Task: estimate the r²SCAN ΔSCF result for a Pd dopant on an Al site in 2H-aluminium nitride (charge -3, atom: N with 3 Al at 1.79 to 1.80 Å and 1 Pd at 2.19 Å, 2.2 Å from the defect) (remark: such values missed their lab check).
Answer: change in nitrogen 1s binding energy from its perfect-crystal value -2.63 eV, initial-state contribution to the N 1s core-level shift relative to the perfect crystal -2.38 eV and final-state relaxation contribution to the N 1s BE shift from the perfect-lattice value -0.25 eV

Task: estimate the r²SCAN ΔSCF on r²SCAN+rVV10 geometries result for an N atom (in C4H12N2Zr; bonded to 2 C and Zr) of the adsorbed product of the step O-H* + O-Zr(NMe2)3* → (O)2Zr(NMe2)2* + HNMe2 (earlier: Zr(NMe2)4 binds at O-H and loses NMe2 as HNMe2) on amorphous InGaZnO4 surface at a coverage of 6.9 OH per nm² (at a coverage of 0.86/nm²) (remark: not checked against measurements; one small patch, and a learned potential made the glass; the surface is metastable, as it has a lower form; the product may have lower forms).
Answer: change in N 1s binding energy from that of N bonded to 2 C and Zr in tetrakis(dimethylamino)zirconium vapour -0.62 eV, initial-state N 1s binding-energy shift vs. N bound to 2 C and Zr in Zr(NMe2)4(g) 0.21 eV and ΔE_FS(N 1s) relative to N bonded to 2 C and Zr in gaseous Zr(NMe2)4 -0.83 eV

Task: estimate the PBEsol ΔSCF on r²SCAN geometries result for a C dopant on a N site paired with a vacant N site in sinoite (disilicon dinitride oxide) (charge +2, atom: N with 4 Si at 1.79 to 2.04 Å, 4.5 Å from the defect) (remark: such values missed their lab check).
Answer: change in nitrogen 1s binding energy from its perfect-crystal value 2.15 eV

Q: What does r²SCAN ΔSCF give for an As dopant on a N site paired with a Ca dopant on a Ga site in wurtzite gallium mononitride in P63mc (charge +3, atom: N with 1 As at 1.89 Å, 2 Ga at 1.94 to 1.96 Å and 1 Ca at 2.24 Å, 1.7 Å from the defect) (remark: such values missed their lab check)?
A: The change in nitrogen 1s binding energy from its perfect-crystal value is 1.09 eV, the initial-state contribution to the N 1s core-level shift relative to the perfect crystal is 1.31 eV and the final-state relaxation contribution to the N 1s BE shift from the perfect-lattice value is -0.22 eV.

Q: What does HSE06 ΔSCF on r²SCAN+rVV10 geometries give for an N atom (in C12H30HfN3; bonded to 2 C and Hf) of the adsorbed product of the step O-H* + Hf(NEt2)4 → O-Hf(NEt2)3* + HNEt2 on hydroxylated monoclinic HfO2(-111), with 2.3 terminal OH and 2.3 bridging OH per nm² (coverage 0.76 per nm²) (remark: not checked against measurements; the product may have lower forms)?
A: The N 1s binding-energy shift relative to gas-phase Hf(NEt2)4 (N bonded to 2 C and Hf) is -0.17 eV.

Q: What does PBEsol ΔSCF on HSE06 geometries give for an N atom (bonded to 1 Si at 1.76 Å and 3 Ga at 1.98 to 2.04 Å; bonded to the added Si; 1.4 Å into the GaN from the interface at the Ga face (0001) of GaN) at a Ga dangling bond (backed by three N) with Si in place of the Ga (charge +1; spin moment 1 μB; 0.9 Å into the GaN from the interface at the Ga face (0001) of GaN) in a stack of GaN capped with SiO2 on its polar surfaces (remark: atoms' shifts narrowly missed their lab check; one small model of the interface; the mean of any spin-split line)?
A: The XPS binding-energy shift of N 1s from the same atom's defect-free value is 0.95 eV.

Q: What does PBEsol ΔSCF on r²SCAN+rVV10 geometries give for an N atom (bonded to 2 C and Zr, and to Si of the surface; one of 2 alike) of intact adsorbed ZrCp(NMe2)3 on clean (010)-oriented NiSi surface (Pnma convention, b shorter than a and c) (at a coverage of 0.44/nm²) (remark: not checked against measurements; the thin slab distorts; the surface is metastable, as it has a lower form; partly dissociated, with a bond stretched by over 18%)?
A: The core-level N 1s binding-energy shift (relative to N bonded to 2 C and Zr in gaseous ZrCp(NMe2)3, a mean over 3 such atoms, after adding the adsorbate-free surface's work function) is 0.82 eV.

Task: estimate the r²SCAN ΔSCF on HSE06 geometries result for an N atom (bonded to 2 Si at 1.73 to 1.74 Å and 1 Ga at 1.88 Å; 2.9 Å from the defect's centre; 1.1 Å into the amorphous Si3N4 from the interface at the metal face (0001) of Al0.25Ga0.75N) at an N dangling bond (backed by two Si and one Ga) (charge -1; 1.3 Å into the amorphous Si3N4 from the interface at the metal face (0001) of Al0.25Ga0.75N) in a stack of Al0.25Ga0.75N capped with Si3N4 on its polar surfaces (remark: atoms' shifts narrowly missed their lab check; one small model of the interface; includes this model's interface dipole).
Answer: ΔE_B(N 1s) with respect to the mean E_B inside the Al0.25Ga0.75N without the defect -1.02 eV

Q: What does RPBE ΔSCF on r²SCAN+rVV10 geometries give for an N atom (bonded to 2 C and Ta; one of 2 alike) of intact adsorbed Ta(NMe2)5 on clean Ru(0001) (at a coverage of 0.99/nm²) (remark: not checked against measurements; at best metastable, as a reacted form is lower; the hole is probably overscreened in this small cell; a charge-transfer final state, so the main line may lie higher)?
A: The core-level N 1s binding-energy shift (relative to N bonded to 2 C and Ta in gaseous Ta(NMe2)5, a mean over 5 such atoms, after adding the adsorbate-free surface's work function) is -0.15 eV.

Q: What does r²SCAN ΔSCF on HSE06 geometries give for an N atom (bonded to 4 Ga at 1.86 to 2.01 Å; 3.2 Å from the defect's centre; 6.1 Å into the GaN from the interface at the N face (000-1) of GaN) at an N vacancy (charge +3; 6.2 Å into the GaN from the interface at the N face (000-1) of GaN) in a stack of fully strained Al0.25Ga0.75N on (0001) GaN (remark: atoms' shifts narrowly missed their lab check; one small model of the interface; the alloy is an ordered stand-in)?
A: The XPS binding-energy shift of N 1s from the same atom's defect-free value is 1.22 eV.

Q: What does r²SCAN ΔSCF on r²SCAN+rVV10 geometries give for an N atom (bonded to 2 C and Hf; one of 2 alike) of intact adsorbed Hf(NMe2)4 on hydroxylated monoclinic ZrO2(-111) surface (4.5 bridging OH/nm²) (at a coverage of 0.75/nm²) (remark: not checked against measurements; a bond of the surface opens)?
A: The N 1s binding energy minus that of N bonded to 2 C and one Hf in Hf(NMe2)4 gas is -0.77 eV, the N 1s core-level shift in the initial-state approximation, referenced to N bonded to 2 C and Hf in gas-phase Hf[N(CH3)2]4 is 0.15 eV and the N 1s final-state shift referenced to N bonded to 2 C and Hf in gaseous TDMAHf is -0.92 eV.

Task: estimate the PBEsol ΔSCF on HSE06 geometries result for an N atom (bonded to 3 Si at 1.72 to 1.77 Å; 3.8 Å from the defect's centre; 1.7 Å into the amorphous Si4O5N2 from the interface) at a Si dangling bond (backed by three Si, a model of the Pb1 centre) with added O (charge +1; 0.5 Å into the Si from the interface) in a stack of Si(001) with an overlayer of Si4O5N2 (remark: atoms' shifts narrowly missed their lab check; one small model of the interface).
Answer: XPS binding-energy shift of N 1s from the same atom's defect-free value 0.69 eV, initial-state contribution to the N 1s core-level shift relative to the same atom without the defect 0.97 eV and contribution of final-state screening to the nitrogen 1s XPS shift compared with the same atom without the defect -0.28 eV

Task: estimate the r²SCAN ΔSCF on r²SCAN+rVV10 geometries result for an N atom (bonded to 2 C and Ti; one of 3 alike) of intact adsorbed Ti(NMe2)4 on F-terminated Si(100)-(2×1) (one F per dimer atom) (at a coverage of 0.85/nm²) (remark: not checked against measurements; partly dissociated, with a bond stretched by over 18%; at best metastable, as a reacted form is lower).
Answer: ΔBE(N 1s) vs. N bonded to 2 C and Ti in Ti(NMe2)4(g) 1.13 eV, initial-state part of the N 1s shift (relative to N bonded to 2 C and Ti in gaseous Ti(NMe2)4) 2.17 eV and final-state (screening) part of the N 1s shift (relative to N bonded to 2 C and Ti in gaseous Ti(NMe2)4) -1.04 eV

Task: estimate the r²SCAN ΔSCF result for the N interstitial paired with the N interstitial in 4H-carborundum in P63mc (4H polytype, charge -2, on the C site with 4 Si at 1.88 to 1.90 Å, atom: N with 1 C at 1.44 Å and 2 Si at 1.67 to 1.75 Å, part of the defect) (remark: such values missed their lab check).
Answer: N 1s XPS chemical shift vs. N on the C site (q = +1) -3.46 eV, initial-state contribution to the N 1s core-level shift relative to substitutional N on the C site in charge state +1 -3.77 eV and final-state component of the N 1s CLS (vs. N_C with q = +1) 0.31 eV

Task: estimate the r²SCAN ΔSCF on r²SCAN+rVV10 geometries result for an N atom (in C6H18N3Sn; bonded to 2 C and Sn; one of 2 alike) of reacted Sn(NMe2)4 (split into C6H18N3Sn (on Ge and Si) and C2H6N (on Si)) on bare Si0.5Ge0.5(100), with buckled dimers (p(2×2)) (coverage 0.82 per nm²) (remark: not checked against measurements; one random arrangement of the alloy; other products may be lower).
Answer: N 1s core-level shift (CLS) referenced to N with 2 C and one Sn as bonded neighbors in the isolated Sn(NMe2)4 molecule -0.25 eV, initial-state N 1s binding-energy shift vs. N bound to 2 C and Sn in gas-phase TDMASn 1.39 eV and ΔBE_FS(N 1s) vs. N bonded to 2 C and Sn in gas-phase Sn(N(CH3)2)4 -1.64 eV

Task: estimate the r²SCAN ΔSCF on r²SCAN+rVV10 geometries result for an N atom (bonded to 2 H and N, and to Ge of the surface) of intact adsorbed N2H4 on p(2×2) asymmetric-dimer reconstruction of clean Ge(100) (at a coverage of 0.78/nm²) (remark: not checked against measurements).
Answer: N 1s core-electron binding energy shift (ΔCEBE) relative to N bound to 2 H and N in an isolated N2H4 molecule 0.52 eV, N 1s chemical shift in the initial-state approximation, referenced to nitrogen bonded to 2 H and one N in the free N2H4 molecule 3.54 eV and core-hole screening contribution to the N 1s binding energy shift with respect to N bound to 2 H and another N in gaseous N2H4 -3.02 eV

Q: What does r²SCAN ΔSCF on HSE06 geometries give for an N atom (bonded to 2 H at 1.03 to 1.04 Å and 2 Si at 1.82 to 1.83 Å; bonded to the added H; 3.0 Å into the amorphous Si3N4 from the interface) at interstitial H (charge +1; 3.3 Å into the amorphous Si3N4 from the interface) in a stack of Si3N4 on Si(111) (remark: atoms' shifts narrowly missed their lab check; one small model of the interface)?
A: The XPS binding-energy shift of N 1s from the same atom's defect-free value is 3.11 eV.

Task: estimate the LAK ΔSCF on r²SCAN geometries result for an N atom (bonded to 1 C at 1.32 Å and 5 Ti at 2.26 to 2.46 Å; bonded to the added C; in the electrode's outer plane) at interstitial C (1.3 Å outside the electrode's outer plane) in a stack of TiN(001)/m-ZrO2(010)/TiN(001) stack with 5.5 extra O atoms per nm² (remark: atoms' shifts narrowly missed their lab check; one small model of the interface).
Answer: XPS binding-energy shift of N 1s from the same atom's defect-free value 1.88 eV

Q: What does RPBE ΔSCF on r²SCAN+rVV10 geometries give for an N atom (in C6H16NSi; bonded to 2 C and Si) of reacted SiH3(NiPr2) (split into C6H16NSi (on Cu) and H (on Cu)) on bare Cu(100) (coverage 0.99 per nm²) (remark: not checked against measurements; other products may be lower)?
A: The N 1s CLS (reference: N bonded to 2 C and Si in SiH3(NiPr2) gas, WF of the adsorbate-free surface added) is -1.25 eV.

Q: What does PBEsol ΔSCF on r²SCAN geometries give for Mg on C's site next to N on C's site in C in Fd-3m (charge -1, atom: N with 3 C at 1.48 Å and 1 Mg at 1.81 Å, part of the defect) (remark: such values missed their lab check; one k-point can split like atoms by about 0.3 eV)?
A: The N 1s XPS chemical shift vs. N on the C site (q = +1) is -3.75 eV.

Task: estimate the PBEsol ΔSCF on HSE06 geometries result for an N atom (bonded to 3 Ga at 1.86 to 1.91 Å; 2.9 Å from the defect's centre; 1.0 Å into the GaN from the interface at the N face (000-1) of GaN) at an N vacancy (charge -1; 3.3 Å into the GaN from the interface at the N face (000-1) of GaN) in a stack of GaN capped with Si3N4 on its polar surfaces (remark: atoms' shifts narrowly missed their lab check; one small model of the interface).
Answer: XPS binding-energy shift of N 1s from the same atom's defect-free value -0.47 eV, initial-state contribution to the N 1s core-level shift relative to the same atom without the defect -0.27 eV and contribution of final-state screening to the nitrogen 1s XPS shift compared with the same atom without the defect -0.20 eV

Task: estimate the r²SCAN ΔSCF on r²SCAN+rVV10 geometries result for an N atom (in C6H16N2Zr; bonded to 2 C and Zr; accepting an H bond from O; one of 2 alike) of the adsorbed product of the step O-H* + O-Zr(NEtMe)3* → (O)2Zr(NEtMe)2* + HNEtMe (earlier: Zr(NEtMe)4 binds at O-H and loses NEtMe as HNEtMe) on hydroxyl-covered hexagonal La2O3(0001) bearing 10.0 OH groups per square nanometer (at a coverage of 0.83/nm²) (remark: not checked against measurements; one of several forms of this termination; the surface is metastable, as it has a lower form; the product may have lower forms; a little less sure, as it converged slowly).
Answer: N 1s binding energy shift relative to N bonded to 2 C and Zr in gas-phase TEMAZ -1.88 eV and final-state (screening) part of the N 1s shift (relative to N bonded to 2 C and Zr in gaseous Zr(NEtMe)4) -0.69 eV

Task: estimate the RPBE ΔSCF on r²SCAN+rVV10 geometries result for an N atom (bonded to 2 C and Ti; one of 2 alike) of intact adsorbed Ti(NMe2)4 on Mo(110)-(2×1)-O (θ = 1/2, 3-fold hollow sites) (at a coverage of 0.89/nm²) (remark: not checked against measurements; at best metastable, as a reacted form is lower).
Answer: N 1s binding energy shift with respect to N bound to 2 C and one Ti in gas-phase TDMAT (work function of the adsorbate-free surface added) -0.02 eV

Q: What does PBEsol ΔSCF on r²SCAN geometries give for C on B's site next to Mg on B's site in BN in F-43m (charge 0, atom: N with 1 C at 1.43 Å, 2 B at 1.55 Å and 1 Mg at 1.84 Å, 1.4 Å from the defect) (remark: such values missed their lab check)?
A: The change in nitrogen 1s binding energy from its perfect-crystal value is -0.09 eV.

Q: What does PBEsol ΔSCF on r²SCAN+rVV10 geometries give for an N atom (in C9H24N3Zr; bonded to 2 C and Zr; N-C 1.45 to 1.46 Å, N-Zr 2.07 Å) of the adsorbed product of the step O-H* + Zr(NEtMe)4 → O-Zr(NEtMe)3* + HNEtMe on amorphous Ta2O5 surface at a coverage of 4.7 OH per nm² (at a coverage of 0.79/nm²) (remark: not checked against measurements; one small patch, and a learned potential made the glass; the surface is metastable, as it has a lower form; the product may have lower forms)?
A: The N 1s binding energy shift relative to N bonded to 2 C and Zr in gas-phase TEMAZ is -0.67 eV.

Q: What does r²SCAN ΔSCF on r²SCAN+rVV10 geometries give for an N atom (bonded to 2 C and Ta; one of 2 alike) of intact adsorbed Ta(NMe2)5 on clean Rh(111) (at a coverage of 1.01/nm²) (remark: not checked against measurements; at best metastable, as a reacted form is lower; the hole is probably overscreened in this small cell; a charge-transfer final state, so the main line may lie higher)?
A: The core-level N 1s binding-energy shift (relative to N bonded to 2 C and Ta in gaseous Ta(NMe2)5, a mean over 5 such atoms, after adding the adsorbate-free surface's work function) is 0.08 eV and the final-state (screening) part of the N 1s shift (relative to N bonded to 2 C and Ta in gaseous Ta(NMe2)5, a mean over 5 such atoms, after adding the adsorbate-free surface's work function) is -1.74 eV.

Task: estimate the HSE06 ΔSCF on r²SCAN+rVV10 geometries result for an N atom (in C4H13AlNO; bonded to 3 C and Al) of the adsorbed product of the step O-AlH2(NEtMe2)* + H2O → O-AlH(OH)(NEtMe2)* + H2 (earlier: AlH3(NEtMe2) binds at O-H and loses H as H2) on hydroxylated α-Al2O3(0001) termination with 15.3 μ-OH/nm² (at a coverage of 0.73/nm²) (remark: not checked against measurements; the product may have lower forms).
Answer: core-level N 1s binding-energy shift (relative to N bonded to 3 C and Al in gaseous AlH3(NEtMe2)) -2.18 eV

Q: What does RPBE ΔSCF on r²SCAN+rVV10 geometries give for an N atom (bonded to 5 Ta of the surface) of reacted NO (split into N (on Ta) and O (on Ta)) on clean Ta(110) (at a coverage of 0.81/nm²) (remark: not checked against measurements; other products may be lower)?
A: The XPS chemical shift of N 1s vs. N bonded to 3 H in NH3(g) (adsorbate-free surface work function added) is -3.66 eV.

Q: What does HSE06 ΔSCF on r²SCAN+rVV10 geometries give for an N atom (bonded to 2 C and Hf, and to Si of the surface; one of 2 alike) of intact adsorbed HfCp(NMe2)3 on β-Si3N4 (0001) surface without adsorbates (at a coverage of 0.67/nm²) (remark: not checked against measurements; the surface is metastable, as it has a lower form; partly dissociated, with a bond stretched by over 18%; at best metastable, as a reacted form is lower)?
A: The N 1s core-level shift (CLS) vs. N bonded to 2 C and Hf in gas-phase CpHf(NMe2)3, averaged over 3 such atoms is 1.97 eV.

Task: estimate the HSE06 ΔSCF result for an N atom (bonded to 3 Ga at 1.83 to 1.85 Å; 2.2 Å from the defect's centre; 1.3 Å into the GaN from the interface at the Ga face (0001) of GaN) at a Ga vacancy (charge -3; 3.4 Å into the GaN from the interface at the Ga face (0001) of GaN) in a stack of Al2O3/GaN(0001) (remark: atoms' shifts narrowly missed their lab check; one small model of the interface; the glass has partly ordered; includes a wider rearrangement of the stack).
Answer: ΔE_B(N 1s) with respect to the mean E_B inside the GaN without the defect -2.30 eV

Q: What does PBEsol ΔSCF on r²SCAN+rVV10 geometries give for an N atom (in a molecule with no bond to the surface; bonded to 2 C and Si; one of 3 alike) of intact adsorbed SiH(NMe2)3 on α-cristobalite SiO2(101) with 2.4 OSiMe3 and 2.4 OH per nm² (coverage 0.61 per nm²) (remark: not checked against measurements; one of several forms of this termination)?
A: The chemical shift ΔE_b of the N 1s core level relative to N with 2 C and one Si as bonded neighbours in an isolated HSi(NMe2)3 molecule is -0.33 eV.

Q: What does RPBE ΔSCF on r²SCAN+rVV10 geometries give for an N atom (in C2H6N; bonded to 2 C, and to 2 W of the surface) of the adsorbed product of the step SiMe3(NMe2) → SiMe3* + NMe2* on W(110), with half a layer of O in threefold hollows (2×1) (coverage 0.88 per nm²) (remark: not checked against measurements; the product may have lower forms)?
A: The core-level N 1s binding-energy shift (relative to N bonded to 2 C and Si in gaseous SiMe3(NMe2), after adding the adsorbate-free surface's work function) is -0.28 eV.